| compound | space group | system | theory | remark | ⁹¹Zr principal hyperfine coupling constant of smallest magnitude [MHz] | A(⁹¹Zr) principal value (middle in magnitude) [MHz] | A(⁹¹Zr) principal value (largest in magnitude) [MHz] |
|---|---|---|---|---|---|---|---|
| m-zirconia | - | Al_Zr-H_i associate, charge -1, spin 1/2, about C1 symmetry, nucleus: Zr with 7 O at 2.05 to 2.30 Å, 5.79 Å from the atom with the most spin | DFT-HSE06 | hardly checked against measurements for such a metal; this charge is never the stable one; much of the isotropic part may be the PAW potential's error; the isotropic part is numerically unsure by about 3 MHz; the orbital term is left out, and may be large; the isotropic part lacks core polarization | -5.28 | -6.27 | -6.63 |
| ordered Hf0.5Zr0.5O2 | Pc, no. 7 | C_O-Mg_Hf associate, polar orthorhombic phase, Hf and Zr in alternate (001) planes, charge -1, spin 1/2, on the O site with 2 Hf and 1 Zr at a mean 2.11 Å, about C1 symmetry, nucleus: Zr with 6 O at 2.06 to 2.44 Å and 1 C at 2.31 Å, 2.31 Å from the atom with the most spin | DFT-HSE06 | the isotropic part is numerically unsure by about 3 MHz; the isotropic part lacks core polarization | -40.3 | -42.6 | -54.4 |
| ZrSiO4 | I41/amd | Al on Si's site next to Y on Zr's site, charge -1, spin 1/2, about Cs symmetry, nucleus: Zr with 8 O at 2.11 to 2.28 Å, 2.28 Å from the atom with the most spin | DFT-HSE06 | the isotropic part is numerically unsure by about 3 MHz; the isotropic part lacks core polarization | 7.19 | 7.74 | 8.66 |